Task: estimate the r²SCAN+rVV10 result for orthorhombic TiNiAl4 (I212121, #24) (remark: doubtful: it includes the strain energy of another functional's geometry).
Answer: relative energy vs. F222 ordering -66.19 meV atom⁻¹